Calculated properties

DFT (r2SCAN) predicts that In2Zr2TiS6 [C2/m] has an unscreened plasma frequency of 1.39 eV, a square root of the mean-square Fermi velocity of 2.79 ×10⁵ m/s, a resistivity–mean free path product (ρλ) of 74.2 ×10⁻¹⁶ Ω m², a lowest Drude plasma frequency of 0.77 eV, a largest intraband plasma frequency of 1.77 eV and a ρ × λ (best axis) of 47.2 ×10⁻¹⁶ Ω m².
r2SCAN+U+rVV10 predicts that K$_{3}$Na$_{3}$MnCl$_{8}$ [No. 166] has an electron effective mass m* of 0.46 m0.
DFT (r2SCAN) predicts that Y2MgNi [P4/mmm] has a partial DOS of Y 4d states at E$_{F}$ per eV and Y atom of 0.74 and a partial DOS of Ni 3d states at E$_{F}$ per eV and Ni atom of 0.51.
r2SCAN shifted to the HSE06 gap gives CsNaMgO$_{2}$ [No. 15] a direct optical absorption onset E$_{onset}$ at 1 μm⁻¹ of 4.82 eV, a calculated optical absorption onset relative to E$_{g}$ of 0.14 eV, a direct optical absorption onset E$_{onset}$ at 10 μm⁻¹ of 5.80 eV, an absorption coefficient at 589 nm from direct transitions of 0.00 per μm and an ideal solar cell efficiency η (thickness L = 0.5 μm, direct absorption) of 0.0 %.
DFT (r2SCAN) predicts that Ba$_{5}$Mg$_{4}$Ag [No. 123] has a C$_{11}$ of 27.6 GPa, a C$_{12}$ of 12.3 GPa, a C$_{13}$ of 14.0 GPa, a C$_{33}$ of 26.1 GPa, a C$_{44}$ of 14.2 GPa and a C$_{66}$ of 16.4 GPa.
DFT (r2SCAN) gives Ta$_{2}$P$_{5}$ [No. 62] a density of states at the Fermi level of 0.43 per eV per atom.
DFT (r2SCAN) predicts that Zr3PtAl3Si2 [P-62m] has a density of states at the Fermi level of 0.62 per eV per atom.
DFT (r2SCAN) predicts that W$_{2}$MoCoB$_{3}$ [No. 63] has an absorptive part of the interband relative permittivity at 3 eV of 16 and an absorptive part of the interband relative permittivity at 5 eV of 14.
DFT (r2SCAN) predicts that LiSr$_{2}$ScB$_{4}$O$_{10}$ [No. 14] has a lithium electric field gradient (V$_{zz}$) of -0.053 ×10²¹ V/m², a lithium electric field gradient (EFG) asymmetry parameter of 0.19, a modulus of the lithium nuclear quadrupole coupling e²Qq/h of 0.052 MHz, a max. NQR freq. (Li) of 0.026 MHz, a scandium electric field gradient (V$_{zz}$) of -2.20 ×10²¹ V/m² and a scandium electric field gradient (EFG) asymmetry parameter of 0.51.
DFT (r2SCAN) predicts that Y$_{6}$NiSe$_{5}$ [No. 12] has a mean atoms-in-molecules (AIM) charge on Y of 1.70 e, a mean atoms-in-molecules (AIM) charge on Ni of -2.58 e and a mean atoms-in-molecules (AIM) charge on Se of -1.53 e.
DFT (r2SCAN) predicts that Sr$_{3}$UO$_{2}$(TeO$_{3}$)$_{4}$ [No. 15] has a C$_{46}$ of -3.0 GPa.
r2SCAN+rVV10 predicts that Ca$_{6}$Sn$_{2}$NS [No. 225] has a volume per atom of 25.9 Å^3/atom.
r2SCAN+rVV10 predicts that Er$_{2}$MgSe$_{4}$ [No. 227] has a magnesium electric field gradient (V$_{zz}$) of 0.00 ×10²¹ V/m², a selenium electric field gradient (V$_{zz}$) of 6.38 ×10²¹ V/m² and a selenium electric field gradient (EFG) asymmetry parameter of 0.00.
DFT (r2SCAN) gives Co2ZnAl3 [P4/mmm] an average Bader volume per Co atom of 19.1 Å^3, an average Bader volume per Zn atom of 17.3 Å^3 and an average Bader volume per Al atom of 6.5 Å^3.
r2SCAN+U+rVV10 gives Na$_{4}$MnCl$_{6}$F [No. 119] a mean atoms-in-molecules (AIM) charge on Na of 0.89 e, a mean atoms-in-molecules (AIM) charge on Mn of 1.64 e, a mean atoms-in-molecules (AIM) charge on Cl of -0.72 e and a mean atoms-in-molecules (AIM) charge on F of -0.90 e.
DFT (r2SCAN) gives SrMg$_{3}$Sn$_{2}$ [No. 12] a C$_{46}$ of 5.9 GPa.
DFT (r2SCAN) gives CaCu2GeSe4 [I-42m] an average Bader volume per Ca atom of 15.8 Å^3, an average Bader volume per Cu atom of 16.2 Å^3, an average Bader volume per Ge atom of 16.0 Å^3 and an average Bader volume per Se atom of 31.9 Å^3.
r2SCAN shifted to the HSE06 gap gives CuScSnSe$_{3}$ [No. 63] a static index of refraction (electronic only) of 3.43, an ε$_{∞}$ of 11.8, a real refractive index (589 nm) of 4.28, a long-wavelength Δn of 0.136, a birefringence at 589 nm of 0.196 and a direct optical absorption onset E$_{onset}$ at 1 μm⁻¹ of 1.92 eV.
r2SCAN+U predicts that Ca$_{2}$NiF$_{6}$ [No. 136] has a K$_{0}$ of 86 GPa.
r2SCAN+rVV10 gives SrAuSb [P63/mmc] a strontium electric field gradient (V$_{zz}$) of 0.19 ×10²¹ V/m², a strontium electric field gradient (EFG) asymmetry parameter of 0.00, a modulus of the strontium nuclear quadrupole coupling e²Qq/h of 1.41 MHz, a max. NQR freq. (Sr) of 0.235 MHz, an antimony electric field gradient (V$_{zz}$) of -23.0 ×10²¹ V/m² and an antimony electric field gradient (EFG) asymmetry parameter of 0.00.
DFT (r2SCAN) predicts that Fe$_{2}$Ni$_{5}$Ga [No. 69] has a Ga 4p electron count per atom (filled states) of 2.8 and a normalized first moment of the occupied Ga 4p projected density of states about E$_{F}$ of -4.39 eV.
hybrid DFT (HSE06) gives Rb$_{2}$ZrSi$_{2}$O$_{7}$ [No. 11] a calculated bandgap of 6.28 eV.
DFT (r2SCAN) predicts that SrYPd$_{10}$ [No. 47] has an Y 4d electron count per atom (filled states) of 1.7, a normalized first moment of the occupied Y 4d projected density of states about E$_{F}$ of -2.63 eV, a Pd 4d electron count per atom (filled states) of 9.3 and a normalized first moment of the occupied Pd 4d projected density of states about E$_{F}$ of -2.60 eV.
r2SCAN+rVV10 predicts that α-NaFeO2-type KErSe$_{2}$ (remark: 4f levels left out) has an E$_{hull}$ of 0.0 meV atom⁻¹ and a density of 5.43 g/cc.